First-principles data

* Nb4V2C3 (P31m, no. 157): HSE calculated energy gap 0.00 eV
* SOCl2 (P21/m), at 1 GPa: r²SCAN+D3(BJ) calculated energy gap 3.44 eV
* Ca3SbBrCl2 (P4/mmm, no. 123): r²SCAN harmonic average of the effective mass of holes over crystal directions 0.392 m_0, highest phonon frequency at q = 0 for the cell used in the calculation 264.3 cm-1, excess enthalpy over a mechanical mixture of Pm-3m Ca3SbBr3 and Pm-3m Ca3SbCl3 2.479 meV atom⁻¹
* CuBC4N4 (P-43m, no. 215), -3% uniaxial strain along [001]: HSEsol calculated energy gap 4.82 eV